Calculated properties

sinoite (disilicon dinitride oxide), O antisite on the N site, net spin 0 μB at charge -1 and 1 μB at charge -2, in a metastable form at charge -2 / DD-r²SCAN + one-dimensional multiphonon theory with HSE06 coupling (remark: one charge is never the lowest (negative U); the carrier changes its orbital on the way; other routes probably dominate; such values missed their lab check badly, and real capture can be far faster) / direct non-radiative multiphonon capture cross-section for electrons at 300 K, defect initially in charge state -1: 3.5e-23 cm²
bixbyite yttrium(III) oxide, Fe replacing Y, on the Y site with 6 O neighbours at a mean 2.28 Å, net spin 3 μB at charge +2 and 4 μB at charge +1 / HISS + one-dimensional multiphonon theory with HSE06 coupling (remark: the host also self-traps holes; such values missed their lab check badly, and real capture can be far faster) / direct MPE hole capture cross section at 300 K (initial charge +1): 1.9e-19 cm²
beta-silicon nitride, B replacing Si next to a vacancy on the N sublattice, on the N site with 3 Si neighbours at a mean 1.73 Å, net spin 0 μB at charge 0 and 1 μB at charge -1 / r²SCAN + one-dimensional multiphonon theory with HSE06 coupling (remark: one charge is never the lowest (negative U); from an extrapolated curve; such values missed their lab check badly, and real capture can be far faster) / direct non-radiative multiphonon capture cross-section for electrons at 300 K, defect initially in charge state 0: 9.8e-16 cm²
HfO2 (space group Pca21), In on Hf's site, net spin 2 μB at charge +1 and 1 μB at charge 0 / HISS + one-dimensional multiphonon theory with HSE06 coupling (remark: the same atoms are lower as another defect; near or past the s-wave limit, so it only shows fast capture; such values missed their lab check badly, and real capture can be far faster) / direct MPE hole capture cross section at 300 K (initial charge 0): 1.6e-14 cm²
rutile (titania), Re replacing Ti, net spin 0 μB at charge +3 and 1 μB at charge +2 / r²SCAN + one-dimensional multiphonon theory with HSE06 coupling (remark: depends on the cell's size; from an extrapolated curve; other routes probably dominate; such values missed their lab check badly, and real capture can be far faster) / direct non-radiative multiphonon capture cross-section for electrons at 300 K, defect initially in charge state +3: 1.4e-15 cm²
c-silicon, Bi on a lattice site next to Te on a lattice site, net spin 1 μB at charge +2 and 0 μB at charge +1 / DD-r²SCAN + one-dimensional multiphonon theory with HSE06 coupling (remark: one charge is never the lowest (negative U); it has rearranged away from the named sites; the pair isn't bound at some charges; such values missed their lab check badly, and real capture can be far faster) / direct MPE hole capture cross section at 300 K (initial charge +1): 2.3e-17 cm²
sapphire (aluminium oxide), C replacing O next to a vacancy on the O sublattice, net spin 1 μB at charge -1 and 0 μB at charge -2, in a metastable form at charge -2 / HSE06 + one-dimensional multiphonon theory (remark: such values missed their lab check badly, and real capture can be far faster) / direct non-radiative multiphonon capture cross-section for electrons at 300 K, defect initially in charge state -1: 7e-19 cm² / direct non-radiative multiphonon capture cross-section for electrons at 150 K, defect initially in charge state -1: 9.3e-20 cm² / direct non-radiative multiphonon capture cross-section for electrons at 450 K, defect initially in charge state -1: 2.8e-18 cm² / C_n (300 K, direct multiphonon capture, defect charge q = -1 before capture): 1.3e-11 cm³/s / thermal activation energy of σ_n near 300 K, electron capture at q = -1: 0.08 eV
alpha-quartz silicon dioxide (space group P3221, #154), B interstitial, net spin 0 μB at charge +1 and 1 μB at charge 0, in a metastable form at charge +1 / r²SCAN + one-dimensional multiphonon theory with HSE06 coupling (remark: one charge is never the lowest (negative U); from an extrapolated curve; other routes probably dominate; such values missed their lab check badly, and real capture can be far faster) / direct non-radiative multiphonon capture cross-section for electrons at 300 K, defect initially in charge state +1: 1.8e-15 cm²
4H-silicon carbide, Si antisite on the C site next to an O interstitial, on the hexagonal site of C, net spin 0 μB at charge +2 and 1 μB at charge +1, in a metastable form at charge +1 / HSE06 + one-dimensional multiphonon theory (remark: one charge is never the lowest (negative U); depends on where the coupling is taken; such values missed their lab check badly, and real capture can be far faster) / direct MPE hole capture cross section at 300 K (initial charge +1): 7.8e-18 cm² / direct MPE hole capture cross section at 150 K (initial charge +1): 9.1e-19 cm² / direct MPE hole capture cross section at 450 K (initial charge +1): 2.5e-17 cm² / hole capture coefficient C_p at 300 K by direct multiphonon capture, initial charge state +1: 7.2e-11 cm³/s / apparent activation energy E_σ for hole capture at charge +1, from the cross-section near 300 K: 0.08 eV
zinc-blende gallium(III) phosphide, Ir replacing Ga, net spin 3 μB at charge -1 and 2 μB at charge -2 / r²SCAN + one-dimensional multiphonon theory with HSE06 coupling (remark: the spin is unsure; from an extrapolated curve; such values missed their lab check badly, and real capture can be far faster) / direct non-radiative multiphonon capture cross-section for electrons at 300 K, defect initially in charge state -1: 1.1e-16 cm²
zinc-blende gallium(III) arsenide (space group F-43m, #216), As antisite on the Ga site next to a vacancy on the Ga sublattice, net spin 2 μB at charge +1 and 1 μB at charge 0 / HSE06 + one-dimensional multiphonon theory (remark: the same atoms are lower as another defect; the spin is unsure; the carrier changes its orbital on the way; from an extrapolated curve; near or past the s-wave limit, so it only shows fast capture; such values missed their lab check badly, and real capture can be far faster) / direct MPE hole capture cross section at 300 K (initial charge 0): 5.7e-14 cm² / direct MPE hole capture cross section at 150 K (initial charge 0): 1.1e-13 cm² / direct MPE hole capture cross section at 450 K (initial charge 0): 3.9e-14 cm² / hole capture coefficient C_p at 300 K by direct multiphonon capture, initial charge state 0: 8.7e-07 cm³/s / apparent activation energy E_σ for hole capture at charge 0, from the cross-section near 300 K: -0.02 eV
bixbyite In2O3 (space group Ia-3), N on O's site next to a vacancy of O, net spin 1 μB at charge +2 and 0 μB at charge +1, in a metastable form at charge +1 / r²SCAN + one-dimensional multiphonon theory with HSE06 coupling (remark: one charge is never the lowest (negative U); the host also self-traps holes; the repulsion is overstated; depends on where the coupling is taken; such values missed their lab check badly, and real capture can be far faster) / direct MPE hole capture cross section at 300 K (initial charge +1): 3.7e-20 cm²